Relaxed structures from a DFT study of these cases:
- ethanol adsorbed on bare cubic TaN(100), distorted
- the reaction EtOH → OEt* + H* (by O-H scission, with the H going to the surface's N; EtOH = ethanol) on bare cubic TaN(100), distorted
- the reaction EtOH → OEt* + H* (by O-H scission, on the surface's metal atoms; EtOH = ethanol) on bare cubic TaN(100), distorted

They can include metastable forms and reference structures, such as a clean host or a free molecule. Learned potentials proposed many of the starting structures, and made any amorphous part.

A slab (C2H6N48OTa48), relaxed in r2SCAN+rVV10 with the first 32 atoms held:
105
Lattice="12.4087 0 0 0 12.4087 0 0 0 22.5" pbc="T T F"
N 0 0 6
N 3.102 0 6
N 6.204 0 6
N 9.306 0 6
Ta 1.551 1.551 6
Ta 4.653 1.551 6
Ta 7.755 1.551 6
Ta 10.858 1.551 6
N 0 3.102 6
N 3.102 3.102 6
N 6.204 3.102 6
N 9.306 3.102 6
Ta 1.551 4.653 6
Ta 4.653 4.653 6
Ta 7.755 4.653 6
Ta 10.858 4.653 6
N 0 6.204 6
N 3.102 6.204 6
N 6.204 6.204 6
N 9.306 6.204 6
Ta 1.551 7.755 6
Ta 4.653 7.755 6
Ta 7.755 7.755 6
Ta 10.858 7.755 6
N 0 9.306 6
N 3.102 9.306 6
N 6.204 9.306 6
N 9.306 9.306 6
Ta 1.551 10.858 6
Ta 4.653 10.858 6
Ta 7.755 10.858 6
Ta 10.858 10.858 6
N 4.638 1.362 8.139
N 10.848 1.356 8.138
N 1.593 1.727 8.105
N 7.801 1.729 8.102
Ta 3.297 3.104 8.121
Ta 9.503 3.097 8.126
N 1.604 4.474 8.104
N 7.816 4.485 8.1
N 4.641 4.842 8.142
N 10.837 4.841 8.137
N 4.651 7.569 8.142
N 10.858 7.558 8.134
N 1.597 7.929 8.105
N 7.782 7.933 8.069
Ta 3.302 9.3 8.125
Ta 9.496 9.285 8.126
N 1.606 10.676 8.101
N 7.818 10.686 8.104
N 10.829 11.036 8.145
N 4.626 11.052 8.133
Ta 2.918 0.001 8.159
Ta 9.123 0.008 8.162
Ta 6.128 3.103 8.21
Ta 12.327 3.101 8.211
Ta 0.14 6.198 8.208
Ta 2.929 6.204 8.158
Ta 6.35 6.211 8.223
Ta 9.125 6.221 8.174
Ta 6.138 9.305 8.219
Ta 12.33 9.304 8.212
Ta 0.134 12.401 8.206
Ta 6.341 12.405 8.201
Ta 1.451 1.603 10.216
Ta 4.791 1.647 10.24
Ta 7.652 1.607 10.218
Ta 10.99 1.651 10.238
Ta 4.787 4.539 10.243
Ta 1.453 4.605 10.214
Ta 7.648 4.569 10.213
Ta 10.996 4.557 10.24
Ta 1.459 7.807 10.216
Ta 11.005 7.86 10.239
Ta 1.455 10.807 10.213
Ta 4.788 10.756 10.237
Ta 7.639 10.78 10.228
Ta 11.003 10.762 10.244
N 3.086 0.003 10.321
N 3.088 6.2 10.318
N 9.31 6.193 10.319
Ta 7.693 7.796 10.272
Ta 4.804 7.869 10.257
N 9.292 12.407 10.309
N 3.128 3.096 10.4
N 9.337 3.101 10.407
N 3.133 9.304 10.4
N 9.35 9.325 10.382
N 12.384 0.003 10.577
N 6.162 6.188 10.551
N 12.387 6.206 10.578
N 6.179 12.406 10.568
N 0.039 3.103 10.881
N 6.236 3.096 10.919
N 0.047 9.307 10.889
N 6.2 9.332 10.971
O 7.821 7.8 12.49
H 7.074 8.392 12.707
H 8.687 6.05 13.007
H 6.92 6.068 13.197
C 7.839 6.64 13.358
C 8.003 7.063 14.796
H 8.921 7.635 14.929
H 7.159 7.673 15.125
H 8.047 6.18 15.436

A slab (C2H6N48OTa48), relaxed in r2SCAN+rVV10 with the first 32 atoms held:
105
Lattice="12.4087 0 0 0 12.4087 0 0 0 22.5" pbc="T T F"
N 0 0 6
N 3.102 0 6
N 6.204 0 6
N 9.306 0 6
Ta 1.551 1.551 6
Ta 4.653 1.551 6
Ta 7.755 1.551 6
Ta 10.858 1.551 6
N 0 3.102 6
N 3.102 3.102 6
N 6.204 3.102 6
N 9.306 3.102 6
Ta 1.551 4.653 6
Ta 4.653 4.653 6
Ta 7.755 4.653 6
Ta 10.858 4.653 6
N 0 6.204 6
N 3.102 6.204 6
N 6.204 6.204 6
N 9.306 6.204 6
Ta 1.551 7.755 6
Ta 4.653 7.755 6
Ta 7.755 7.755 6
Ta 10.858 7.755 6
N 0 9.306 6
N 3.102 9.306 6
N 6.204 9.306 6
N 9.306 9.306 6
Ta 1.551 10.858 6
Ta 4.653 10.858 6
Ta 7.755 10.858 6
Ta 10.858 10.858 6
N 4.601 1.367 8.102
N 10.843 1.382 8.148
N 1.603 1.743 8.103
N 7.773 1.71 8.145
Ta 9.446 3.107 8.112
N 1.593 4.466 8.094
N 7.754 4.48 8.148
N 4.623 4.846 8.078
N 10.85 4.827 8.146
Ta 9.16 6.194 8.114
N 4.596 7.569 8.102
N 10.837 7.59 8.143
N 1.604 7.94 8.105
N 7.779 7.93 8.134
Ta 9.449 9.325 8.114
N 1.594 10.671 8.099
N 7.752 10.683 8.143
N 4.609 11.047 8.1
N 10.87 11.031 8.148
Ta 9.173 12.39 8.115
Ta 0.153 0.005 8.193
Ta 2.886 0.001 8.161
Ta 3.323 3.113 8.175
Ta 6.05 3.103 8.197
Ta 12.32 3.102 8.226
Ta 0.148 6.208 8.19
Ta 2.89 6.199 8.166
Ta 6.282 6.199 8.238
Ta 3.319 9.312 8.161
Ta 6.055 9.3 8.192
Ta 12.324 9.306 8.234
Ta 6.292 12.403 8.235
Ta 7.633 1.422 10.241
Ta 4.78 1.452 10.221
Ta 1.427 1.633 10.223
Ta 10.986 1.67 10.243
Ta 10.977 4.537 10.242
Ta 1.412 4.577 10.216
Ta 7.632 7.638 10.237
Ta 4.789 7.657 10.23
Ta 1.425 7.846 10.222
Ta 10.981 7.878 10.24
Ta 10.984 10.749 10.245
Ta 1.435 10.786 10.22
Ta 4.772 10.926 10.221
Ta 7.634 10.963 10.241
N 9.318 3.099 10.341
Ta 4.743 4.712 10.281
Ta 7.615 4.777 10.254
N 9.294 6.201 10.347
N 3.067 -0.001 10.367
N 3.126 3.093 10.36
N 3.059 6.215 10.352
N 3.136 9.303 10.358
N 9.316 9.312 10.351
N 9.304 12.405 10.352
N 12.378 0.003 10.548
N 6.258 3.082 10.512
N 12.372 6.212 10.541
N 6.236 9.302 10.543
N 0.023 3.107 10.93
N 0.023 9.314 10.919
N 6.185 12.397 10.921
N 6.22 6.234 10.986
O 4.673 4.644 12.504
H 5.275 5.361 12.775
H 2.87 3.824 12.914
H 2.595 6.317 13.005
C 3.587 4.457 13.441
C 2.98 5.771 13.869
H 3.98 3.895 14.292
H 3.716 6.398 14.378
H 2.157 5.589 14.563

A slab (C2H6N48OTa48), relaxed in r2SCAN+rVV10 with the first 32 atoms held:
105
Lattice="12.4087 0 0 0 12.4087 0 0 0 22.5" pbc="T T F"
N 0 0 6
N 3.102 0 6
N 6.204 0 6
N 9.306 0 6
Ta 1.551 1.551 6
Ta 4.653 1.551 6
Ta 7.755 1.551 6
Ta 10.858 1.551 6
N 0 3.102 6
N 3.102 3.102 6
N 6.204 3.102 6
N 9.306 3.102 6
Ta 1.551 4.653 6
Ta 4.653 4.653 6
Ta 7.755 4.653 6
Ta 10.858 4.653 6
N 0 6.204 6
N 3.102 6.204 6
N 6.204 6.204 6
N 9.306 6.204 6
Ta 1.551 7.755 6
Ta 4.653 7.755 6
Ta 7.755 7.755 6
Ta 10.858 7.755 6
N 0 9.306 6
N 3.102 9.306 6
N 6.204 9.306 6
N 9.306 9.306 6
Ta 1.551 10.858 6
Ta 4.653 10.858 6
Ta 7.755 10.858 6
Ta 10.858 10.858 6
N 4.601 1.366 8.103
N 10.842 1.381 8.146
N 1.603 1.743 8.102
N 7.773 1.711 8.145
Ta 9.446 3.107 8.113
N 1.593 4.465 8.092
N 7.753 4.481 8.147
N 4.626 4.846 8.072
N 10.85 4.827 8.144
Ta 9.159 6.195 8.114
N 4.597 7.57 8.105
N 10.837 7.589 8.143
N 1.604 7.94 8.105
N 7.779 7.931 8.136
Ta 9.45 9.324 8.113
N 1.594 10.67 8.1
N 7.753 10.682 8.144
N 4.609 11.046 8.1
N 10.868 11.031 8.147
Ta 9.171 12.391 8.115
Ta 0.153 0.004 8.193
Ta 2.885 0 8.161
Ta 3.324 3.113 8.175
Ta 6.051 3.102 8.199
Ta 12.32 3.102 8.226
Ta 0.148 6.208 8.193
Ta 2.892 6.199 8.168
Ta 6.283 6.201 8.238
Ta 3.319 9.312 8.161
Ta 6.055 9.3 8.191
Ta 12.324 9.306 8.233
Ta 6.291 12.404 8.234
Ta 7.633 1.423 10.242
Ta 4.78 1.453 10.223
Ta 1.428 1.633 10.222
Ta 10.986 1.668 10.241
Ta 10.977 4.537 10.241
Ta 1.415 4.58 10.213
Ta 7.633 7.638 10.237
Ta 4.788 7.657 10.233
Ta 1.427 7.842 10.224
Ta 10.983 7.877 10.24
Ta 10.984 10.748 10.245
Ta 1.435 10.786 10.22
Ta 4.772 10.927 10.221
Ta 7.633 10.964 10.242
N 9.319 3.099 10.343
Ta 4.737 4.707 10.274
Ta 7.616 4.776 10.254
N 9.294 6.2 10.347
N 9.317 9.311 10.35
N 3.068 0 10.366
N 3.123 3.091 10.36
N 3.058 6.215 10.361
N 3.137 9.305 10.356
N 9.303 12.404 10.352
N 12.378 0.003 10.549
N 6.257 3.083 10.516
N 12.371 6.21 10.543
N 6.235 9.302 10.543
N 0.023 3.107 10.925
N 0.024 9.314 10.918
N 6.186 12.397 10.923
N 6.219 6.231 10.982
O 4.655 4.649 12.502
H 5.284 5.368 12.711
H 2.818 3.949 12.975
H 2.98 5.712 13.121
C 3.468 4.753 13.325
C 3.822 4.59 14.782
H 4.304 3.627 14.956
H 4.495 5.383 15.115
H 2.917 4.642 15.389

A slab (C2H6N48OTa48), relaxed in r2SCAN+rVV10 with the first 32 atoms held:
105
Lattice="12.4087 0 0 0 12.4087 0 0 0 22.5" pbc="T T F"
N 0 0 6
N 3.102 0 6
N 6.204 0 6
N 9.306 0 6
Ta 1.551 1.551 6
Ta 4.653 1.551 6
Ta 7.755 1.551 6
Ta 10.858 1.551 6
N 0 3.102 6
N 3.102 3.102 6
N 6.204 3.102 6
N 9.306 3.102 6
Ta 1.551 4.653 6
Ta 4.653 4.653 6
Ta 7.755 4.653 6
Ta 10.858 4.653 6
N 0 6.204 6
N 3.102 6.204 6
N 6.204 6.204 6
N 9.306 6.204 6
Ta 1.551 7.755 6
Ta 4.653 7.755 6
Ta 7.755 7.755 6
Ta 10.858 7.755 6
N 0 9.306 6
N 3.102 9.306 6
N 6.204 9.306 6
N 9.306 9.306 6
Ta 1.551 10.858 6
Ta 4.653 10.858 6
Ta 7.755 10.858 6
Ta 10.858 10.858 6
N 4.638 1.365 8.14
N 10.834 1.365 8.136
N 1.607 1.731 8.104
N 7.816 1.724 8.102
Ta 3.295 3.105 8.124
Ta 9.502 3.111 8.127
N 1.591 4.48 8.106
N 7.798 4.475 8.102
N 4.641 4.844 8.137
N 10.85 4.85 8.14
N 4.626 7.561 8.131
N 10.827 7.578 8.143
N 1.609 7.936 8.101
N 7.818 7.927 8.103
Ta 3.301 9.313 8.127
Ta 9.49 9.329 8.135
N 1.598 10.686 8.104
N 7.779 10.682 8.073
N 4.652 11.045 8.14
N 10.858 11.056 8.129
Ta 0.141 0.009 8.203
Ta 2.927 0.001 8.16
Ta 6.352 -0.001 8.211
Ta 6.126 3.101 8.212
Ta 12.329 3.104 8.21
Ta 0.135 6.214 8.204
Ta 2.919 6.202 8.16
Ta 6.341 6.209 8.203
Ta 9.124 6.196 8.162
Ta 6.138 9.307 8.219
Ta 12.333 9.308 8.207
Ta 9.123 12.394 8.175
Ta 1.45 1.604 10.214
Ta 7.648 1.629 10.217
Ta 10.994 1.649 10.239
Ta 4.783 1.668 10.24
Ta 1.45 4.596 10.218
Ta 4.788 4.564 10.238
Ta 7.655 4.606 10.216
Ta 10.991 4.552 10.239
Ta 1.453 7.812 10.214
Ta 7.637 7.835 10.228
Ta 11.004 7.849 10.243
Ta 4.786 7.86 10.238
Ta 11.014 10.75 10.232
Ta 1.46 10.797 10.217
N 3.088 0.004 10.315
N 9.308 0.013 10.319
N 3.086 6.202 10.32
N 9.293 6.208 10.313
Ta 4.806 10.75 10.252
Ta 7.691 10.813 10.275
N 3.127 3.11 10.405
N 9.336 3.104 10.406
N 3.133 9.31 10.405
N 9.35 9.292 10.397
N 6.16 0.02 10.529
N 6.179 6.211 10.569
N 12.386 6.201 10.574
N 12.388 12.406 10.571
N 0.036 3.101 10.89
N 6.237 3.112 10.899
N 0.041 9.304 10.904
N 6.199 9.278 10.97
O 7.75 10.884 12.498
H 7.127 10.18 12.756
H 9.658 11.471 12.852
H 9.589 8.98 13.117
C 8.862 10.982 13.42
C 9.28 9.629 13.939
H 8.559 11.652 14.229
H 8.464 9.148 14.483
H 10.121 9.74 14.625

A slab (C2H6N48OTa48), relaxed in r2SCAN+rVV10 with the first 32 atoms held:
105
Lattice="12.4087 0 0 0 12.4087 0 0 0 22.5" pbc="T T F"
N 0 0 6
N 3.102 0 6
N 6.204 0 6
N 9.306 0 6
Ta 1.551 1.551 6
Ta 4.653 1.551 6
Ta 7.755 1.551 6
Ta 10.858 1.551 6
N 0 3.102 6
N 3.102 3.102 6
N 6.204 3.102 6
N 9.306 3.102 6
Ta 1.551 4.653 6
Ta 4.653 4.653 6
Ta 7.755 4.653 6
Ta 10.858 4.653 6
N 0 6.204 6
N 3.102 6.204 6
N 6.204 6.204 6
N 9.306 6.204 6
Ta 1.551 7.755 6
Ta 4.653 7.755 6
Ta 7.755 7.755 6
Ta 10.858 7.755 6
N 0 9.306 6
N 3.102 9.306 6
N 6.204 9.306 6
N 9.306 9.306 6
Ta 1.551 10.858 6
Ta 4.653 10.858 6
Ta 7.755 10.858 6
Ta 10.858 10.858 6
N 4.602 1.368 8.101
N 10.844 1.381 8.146
N 1.604 1.742 8.1
N 7.77 1.713 8.145
Ta 9.446 3.106 8.113
N 1.594 4.464 8.095
N 7.755 4.481 8.147
N 4.621 4.847 8.074
N 10.849 4.825 8.145
Ta 9.159 6.194 8.114
N 4.597 7.571 8.106
N 10.838 7.587 8.143
N 1.602 7.942 8.106
N 7.777 7.93 8.135
Ta 9.45 9.321 8.113
N 1.593 10.67 8.1
N 7.756 10.683 8.145
N 4.609 11.046 8.1
N 10.865 11.032 8.147
Ta 9.17 12.395 8.115
Ta 0.152 0.004 8.194
Ta 2.886 -0.001 8.16
Ta 3.325 3.114 8.176
Ta 6.052 3.106 8.205
Ta 12.321 3.102 8.228
Ta 0.147 6.207 8.193
Ta 2.889 6.2 8.162
Ta 6.281 6.198 8.239
Ta 3.319 9.313 8.161
Ta 6.055 9.301 8.191
Ta 12.323 9.305 8.233
Ta 6.292 12.404 8.233
Ta 4.777 1.445 10.219
Ta 7.631 1.423 10.242
Ta 1.427 1.628 10.22
Ta 10.986 1.668 10.242
Ta 10.979 4.536 10.242
Ta 1.419 4.583 10.216
Ta 7.631 7.638 10.237
Ta 4.787 7.651 10.232
Ta 1.428 7.837 10.223
Ta 10.982 7.876 10.24
Ta 10.984 10.747 10.244
Ta 1.435 10.785 10.22
Ta 4.773 10.927 10.221
Ta 7.632 10.964 10.242
N 9.319 3.099 10.343
Ta 4.739 4.709 10.282
Ta 7.619 4.779 10.255
N 3.057 6.217 10.35
N 9.294 6.201 10.347
N 9.317 9.311 10.349
N 3.124 3.09 10.356
N 3.137 9.301 10.354
N 3.067 12.407 10.37
N 9.302 12.404 10.351
N 12.377 0.002 10.55
N 6.255 3.083 10.53
N 12.371 6.209 10.543
N 6.235 9.302 10.541
N 0.026 3.104 10.921
N 0.024 9.312 10.915
N 6.186 12.398 10.93
N 6.227 6.228 10.991
O 4.647 4.732 12.515
H 5.415 5.32 12.661
H 5.101 2.753 12.935
H 2.609 3.084 13.005
C 4.643 3.612 13.439
C 3.229 3.327 13.87
H 5.276 3.883 14.286
H 2.795 4.188 14.379
H 3.215 2.474 14.55

A slab (C2H6N48OTa48), relaxed in r2SCAN+rVV10 with the first 32 atoms held:
105
Lattice="12.4087 0 0 0 12.4087 0 0 0 22.5" pbc="T T F"
N 0 0 6
N 3.102 0 6
N 6.204 0 6
N 9.306 0 6
Ta 1.551 1.551 6
Ta 4.653 1.551 6
Ta 7.755 1.551 6
Ta 10.858 1.551 6
N 0 3.102 6
N 3.102 3.102 6
N 6.204 3.102 6
N 9.306 3.102 6
Ta 1.551 4.653 6
Ta 4.653 4.653 6
Ta 7.755 4.653 6
Ta 10.858 4.653 6
N 0 6.204 6
N 3.102 6.204 6
N 6.204 6.204 6
N 9.306 6.204 6
Ta 1.551 7.755 6
Ta 4.653 7.755 6
Ta 7.755 7.755 6
Ta 10.858 7.755 6
N 0 9.306 6
N 3.102 9.306 6
N 6.204 9.306 6
N 9.306 9.306 6
Ta 1.551 10.858 6
Ta 4.653 10.858 6
Ta 7.755 10.858 6
Ta 10.858 10.858 6
Ta 2.913 0.025 8.121
Ta 9.11 0.006 8.13
N 4.638 1.367 8.077
N 10.809 1.382 8.106
N 1.545 1.747 8.135
N 7.755 1.742 8.13
N 1.571 4.465 8.137
N 7.767 4.469 8.14
N 4.586 4.819 8.102
N 10.808 4.839 8.105
Ta 2.906 6.211 8.13
Ta 9.11 6.208 8.115
N 4.603 7.583 8.102
N 10.821 7.579 8.106
N 7.766 7.945 8.143
N 1.562 7.955 8.135
N 1.579 10.684 8.148
N 7.78 10.665 8.129
N 4.602 11.042 8.105
N 10.798 11.037 8.102
Ta 0.074 0.002 8.209
Ta 6.286 0.001 8.227
Ta 3.28 3.081 8.174
Ta 6.052 3.102 8.219
Ta 9.478 3.107 8.154
Ta 12.266 3.109 8.211
Ta 0.088 6.207 8.217
Ta 6.276 6.206 8.209
Ta 3.286 9.31 8.156
Ta 6.068 9.312 8.208
Ta 9.487 9.304 8.156
Ta 12.275 9.319 8.208
Ta 1.392 1.441 10.241
Ta 7.624 1.451 10.238
Ta 10.947 1.493 10.218
Ta 1.42 4.746 10.238
Ta 10.949 4.684 10.21
Ta 4.761 4.754 10.22
Ta 7.616 4.776 10.241
Ta 1.427 7.662 10.233
Ta 4.755 7.701 10.219
Ta 7.612 7.662 10.245
Ta 10.95 7.723 10.213
Ta 4.753 10.903 10.217
Ta 10.952 10.913 10.215
Ta 1.4 10.955 10.247
Ta 7.633 10.956 10.236
Ta 4.717 1.526 10.267
N 3.097 3.118 10.334
N 9.318 3.107 10.322
N 3.114 9.307 10.318
N 9.32 9.307 10.326
N 9.277 0.003 10.414
N 3.072 6.21 10.414
N 9.279 6.214 10.391
N 3.056 12.391 10.369
N 6.245 3.126 10.539
N 0.02 3.099 10.581
N 0.023 9.306 10.584
N 6.231 9.311 10.578
N 12.359 6.206 10.831
N 6.173 6.216 10.934
N 6.182 12.392 10.855
N 12.362 12.407 10.908
O 4.336 1.732 12.454
H 3.744 2.493 12.557
H 6.451 3.263 13.225
H 5.924 0.821 13.304
C 5.189 1.563 13.615
C 5.831 2.864 14.029
H 5.077 3.612 14.29
H 4.574 1.138 14.411
H 6.456 2.702 14.909

A slab (C2H6N48OTa48), relaxed in r2SCAN+rVV10 with the first 32 atoms held:
105
Lattice="12.4087 0 0 0 12.4087 0 0 0 22.5" pbc="T T F"
N 0 0 6
N 3.102 0 6
N 6.204 0 6
N 9.306 0 6
Ta 1.551 1.551 6
Ta 4.653 1.551 6
Ta 7.755 1.551 6
Ta 10.858 1.551 6
N 0 3.102 6
N 3.102 3.102 6
N 6.204 3.102 6
N 9.306 3.102 6
Ta 1.551 4.653 6
Ta 4.653 4.653 6
Ta 7.755 4.653 6
Ta 10.858 4.653 6
N 0 6.204 6
N 3.102 6.204 6
N 6.204 6.204 6
N 9.306 6.204 6
Ta 1.551 7.755 6
Ta 4.653 7.755 6
Ta 7.755 7.755 6
Ta 10.858 7.755 6
N 0 9.306 6
N 3.102 9.306 6
N 6.204 9.306 6
N 9.306 9.306 6
Ta 1.551 10.858 6
Ta 4.653 10.858 6
Ta 7.755 10.858 6
Ta 10.858 10.858 6
N 10.882 7.583 8.041
N 4.61 1.373 8.105
N 10.787 1.364 8.092
N 1.587 1.736 8.117
N 7.762 1.742 8.13
Ta 9.49 3.115 8.14
N 1.563 4.446 8.096
N 7.777 4.489 8.138
N 4.604 4.835 8.107
N 10.854 4.818 8.142
Ta 9.173 6.219 8.127
N 4.598 7.579 8.115
N 1.546 7.945 8.109
N 7.77 7.93 8.145
Ta 9.482 9.286 8.15
N 1.556 10.67 8.144
N 7.753 10.663 8.123
N 4.615 11.03 8.1
N 10.804 11.028 8.108
Ta 2.907 12.398 8.121
Ta 9.107 12.4 8.141
Ta 6.289 0.003 8.216
Ta 3.301 3.105 8.156
Ta 6.066 3.113 8.197
Ta 12.254 3.09 8.169
Ta 2.914 6.204 8.161
Ta 6.283 6.211 8.213
Ta 3.282 9.309 8.15
Ta 6.063 9.296 8.197
Ta 0.083 12.406 8.205
Ta 0.112 6.192 8.284
Ta 12.251 9.302 8.262
Ta 1.433 1.436 10.217
Ta 4.758 1.496 10.21
Ta 7.636 1.453 10.226
Ta 10.952 1.492 10.195
Ta 1.452 4.731 10.209
Ta 4.752 4.73 10.222
Ta 7.603 4.772 10.24
Ta 1.484 7.703 10.21
Ta 4.74 7.671 10.228
Ta 1.411 10.945 10.245
Ta 4.749 10.906 10.211
Ta 7.647 10.944 10.225
Ta 10.953 10.927 10.223
N 3.123 3.098 10.315
N 9.305 3.09 10.296
Ta 7.585 7.658 10.251
N 3.112 9.306 10.332
N 9.264 9.345 10.331
N 9.285 0.007 10.424
N 9.26 6.214 10.357
Ta 10.856 7.842 10.371
N 3.077 12.403 10.408
N 0.051 3.069 10.464
N 6.227 3.105 10.548
Ta 10.921 4.652 10.461
N 3.077 6.207 10.475
N 12.352 6.263 10.578
N 0.052 9.333 10.572
N 6.209 9.303 10.564
N 6.173 12.401 10.843
N 12.382 0.013 10.898
N 6.166 6.206 10.947
H 10.764 7.965 12.15
O 10.864 4.572 12.369
H 1.255 4.956 12.626
H 0.645 3.445 13.352
C 0.641 4.532 13.442
C 11.637 5.089 13.425
H 11.658 6.183 13.352
H 1.156 4.817 14.362
H 11.138 4.823 14.363

A slab (C2H6N48OTa48), relaxed in r2SCAN+rVV10 with the first 32 atoms held:
105
Lattice="12.4087 0 0 0 12.4087 0 0 0 22.5" pbc="T T F"
N 0 0 6
N 3.102 0 6
N 6.204 0 6
N 9.306 0 6
Ta 1.551 1.551 6
Ta 4.653 1.551 6
Ta 7.755 1.551 6
Ta 10.858 1.551 6
N 0 3.102 6
N 3.102 3.102 6
N 6.204 3.102 6
N 9.306 3.102 6
Ta 1.551 4.653 6
Ta 4.653 4.653 6
Ta 7.755 4.653 6
Ta 10.858 4.653 6
N 0 6.204 6
N 3.102 6.204 6
N 6.204 6.204 6
N 9.306 6.204 6
Ta 1.551 7.755 6
Ta 4.653 7.755 6
Ta 7.755 7.755 6
Ta 10.858 7.755 6
N 0 9.306 6
N 3.102 9.306 6
N 6.204 9.306 6
N 9.306 9.306 6
Ta 1.551 10.858 6
Ta 4.653 10.858 6
Ta 7.755 10.858 6
Ta 10.858 10.858 6
N 4.604 1.362 8.092
N 10.798 1.38 8.101
N 1.578 1.72 8.136
N 7.797 1.739 8.124
N 1.568 4.452 8.122
N 7.754 4.482 8.143
N 4.614 4.804 8.124
N 10.84 4.83 8.11
Ta 2.923 6.195 8.124
N 4.583 7.613 8.115
N 10.826 7.566 8.109
N 1.583 7.945 8.145
N 7.771 7.919 8.138
Ta 9.496 9.291 8.149
N 1.537 10.671 8.14
N 7.784 10.656 8.138
N 4.633 11.039 8.107
N 10.815 11.02 8.099
Ta 2.921 12.385 8.144
Ta 9.12 12.398 8.141
Ta 0.082 0 8.213
Ta 3.297 3.098 8.159
Ta 6.063 3.099 8.176
Ta 9.496 3.116 8.154
Ta 12.277 3.09 8.194
Ta 0.096 6.205 8.218
Ta 6.24 6.184 8.245
Ta 9.137 6.196 8.152
Ta 3.268 9.348 8.15
Ta 6.073 9.306 8.207
Ta 12.27 9.298 8.201
Ta 6.293 12.404 8.213
Ta 1.409 1.442 10.242
Ta 7.642 1.438 10.225
Ta 4.759 1.483 10.204
Ta 10.966 1.473 10.214
Ta 10.955 4.723 10.221
Ta 1.423 4.762 10.226
Ta 7.628 4.76 10.249
Ta 1.416 7.67 10.242
Ta 4.785 7.669 10.238
Ta 7.671 7.693 10.232
Ta 10.953 7.682 10.222
Ta 4.759 10.906 10.222
Ta 7.626 10.941 10.24
Ta 10.964 10.932 10.218
Ta 1.419 10.963 10.242
N 3.111 3.102 10.267
N 9.316 3.11 10.303
N 3.129 9.288 10.298
N 9.312 9.297 10.318
N 3.081 0.002 10.421
N 3.062 6.226 10.377
N 9.285 12.4 10.424
N 0.021 3.103 10.546
N 6.254 3.081 10.485
Ta 4.738 4.729 10.457
N 9.296 6.203 10.454
N 0.016 9.308 10.563
N 6.233 9.307 10.584
N 6.183 -0.001 10.884
N 12.384 6.208 10.892
N 12.385 12.404 10.932
N 6.305 6.299 11.23
H 6.292 6.267 12.26
O 4.595 4.577 12.398
H 4.332 2.538 12.667
H 2.104 3.62 12.898
C 4.234 3.501 13.215
C 2.816 3.638 13.73
H 4.939 3.443 14.055
H 2.697 4.583 14.263
H 2.564 2.817 14.406
